Simulation summary

LAK gives BaSrTiSnO6 (space group F-43m) (remark: doubtful) a reciprocal of the direction-averaged inverse hole effective mass of 1.121 m0. r²SCAN predicts that GeTiO4 (space group F-43m) (remark: doubtful) has a reciprocal of the direction-averaged inverse hole effective mass of 2.287 m0. GGA-PBE predicts that PbNb2O6 (lead metaniobate) (space group R3) (+1.5% biaxial strain in the (0001) plane) (remark: doubtful) has a reciprocal of the direction-averaged inverse hole effective mass of 2.188 m0. GGA-PBEsol predicts that SnGeO4 (space group P-421m) has a reciprocal of the direction-averaged inverse hole effective mass of 1.426 m0, a Hill-averaged shear modulus GH of 105.1 GPa, a Young's modulus (Voigt–Reuss–Hill average) of 269.3 GPa, an elastic stiffness c11 of 253.6 GPa and an elastic stiffness c12 of 162.6 GPa. GGA-PBEsol predicts that Cs2SiCl2F4 (space group I4/mmm) has a reciprocal of the direction-averaged inverse hole effective mass of 2.029 m0. GGA-PBEsol predicts that Sc2InAl3N6 (space group Cm) (-4.5% biaxial strain in the (001) plane, other dimensions held) has a reciprocal of the direction-averaged inverse hole effective mass of 0.708 m0, a total energy per atom referenced to zero strain of 78.57 meV atom⁻¹ and an average in-plane stress (σxx + σyy)/2 (tensile > 0) of -30.81 GPa. GGA-PBE gives Ga6PAs5 (space group P3m1) a reciprocal of the direction-averaged inverse hole effective mass of 0.072 m0. GGA-PBEsol gives zinc gallium aluminum oxide (Zn3GaAlO6) (space group R3m) (-1.5% uniaxial strain along [0001]) a reciprocal of the direction-averaged inverse hole effective mass of 1.061 m0, a total energy per atom referenced to zero strain of 1.914 meV atom⁻¹ and a uniaxial normal stress (compression negative) of -3.563 GPa. DFT-LDA predicts that wurtzite magnesium oxide (+3% biaxial strain in the (11-20) plane, other dimensions held) has a reciprocal of the direction-averaged inverse hole effective mass of 0.978 m0. r²SCAN predicts that MgCdZn4O6 (space group Cm) has a reciprocal of the direction-averaged inverse hole effective mass of 0.624 m0. GGA-PBEsol gives Ga5InP2As4 (space group R3) a reciprocal of the direction-averaged inverse hole effective mass of 0.115 m0. GGA-PBE predicts that indium gallium phosphide (InGa4P5) (space group Imm2) (+1.5% uniaxial strain along [100]) has a reciprocal of the direction-averaged inverse hole effective mass of 0.181 m0, a total energy per atom referenced to zero strain of 1.631 meV atom⁻¹ and a uniaxial normal stress (compression negative) of 1.783 GPa. r²SCAN predicts that potassium gold yttrium chloride (K2AuYCl6) (space group Fm-3m) has a reciprocal of the direction-averaged inverse hole effective mass of 0.866 m0. GGA-PBE predicts that NaBiTi2O6 (space group C2/m) (+1% biaxial strain in the (100) plane) (remark: doubtful) has a reciprocal of the direction-averaged inverse hole effective mass of 1.219 m0. GGA-PBEsol predicts that silver niobium sulfide (AgNbS3) (space group R3c) (remark: doubtful: the gap is so narrow that the bands may be inverted) has a reciprocal of the direction-averaged inverse hole effective mass of 0.788 m0. r²SCAN gives BePb2S2Se (space group P3m1) a reciprocal of the direction-averaged inverse hole effective mass of 0.628 m0. GGA-PBE predicts that CdZnGe2O6 (space group R3) (remark: doubtful) has a reciprocal of the direction-averaged inverse hole effective mass of 2.514 m0. GGA-PBEsol predicts that barium tin titanium oxide (Ba3Sn2TiO9) (space group P4/mmm) (+1.6% biaxial strain in the (100) plane) (remark: doubtful) has a reciprocal of the direction-averaged inverse hole effective mass of 1.258 m0. optB88-vdW gives Pb5SSe2Te2 (space group R3m) (remark: doubtful) a reciprocal of the direction-averaged inverse hole effective mass of 0.143 m0. GGA-PBE gives sodium tantalum sulfide (NaTaS3) (space group R3c) a reciprocal of the direction-averaged inverse hole effective mass of 0.924 m0. GGA-PBE gives InOF (indium oxyfluoride) (space group Fddd) a reciprocal of the direction-averaged inverse hole effective mass of 0.748 m0. GGA-PBEsol gives KI (potassium iodide) (space group Pm-3m) (+1.6% biaxial strain in the (110) plane) a reciprocal of the direction-averaged inverse hole effective mass of 0.786 m0, a total energy per atom referenced to zero strain of 1.387 meV atom⁻¹ and an average in-plane stress (σxx + σyy)/2 (tensile > 0) of 0.362 GPa. DFT-LDA gives MgSiV2O8 (space group Amm2) (remark: doubtful) a reciprocal of the direction-averaged inverse hole effective mass of 1.718 m0. DFT-LDA predicts that Cd3Zn3S5Se (space group P3m1) (+1% uniaxial strain along [11-20]) has a reciprocal of the direction-averaged inverse hole effective mass of 0.304 m0, a total energy per atom referenced to zero strain of 0.446 meV atom⁻¹ and a uniaxial normal stress (compression negative) of 0.654 GPa.